Computed values

Al6PAs5 (C2) was studied in LDA, where its electron band mass equals 0.31 m_e.
Within LDA, TiSi2C3 (P3m1) (remark: doubtful) is found to have an electron band mass of 0.97 m_e.